a mean-field microkinetic model on r2SCAN+rVV10//rev-vdW-DF2 (worse than guessing on published processes) predicts that thermal ALD of Rh on Rh(211) using sequential pulses of Rh(hfac)(CO)$_{2}$, O$_{2}$ and H$_{2}$ (doses: 10 Pa for 2 s then 100 Pa for 10 s then 100 Pa for 10 s, with 5 s purges, hfac: hexafluoroacetylacetonate) (remark: this model missed its lab check; every site acts as a step edge in the model; the precursor already loosens a ligand as it lands; the model has no sink for the precursor's carbon, so any that stays limits growth; saturation is unsure, as dense layers rebuild the surface; the slab's lower magnetic state isn't used; self-limited growth) has a net Rh loading per cycle at T = 100 °C of 0.49 atoms/nm², a net Rh loading per cycle at T = 200 °C of 4.5 atoms/nm², a net Rh loading per cycle at T = 300 °C of 4.2 atoms/nm² and a net Rh loading per cycle at T = 400 °C of 3.4 atoms/nm².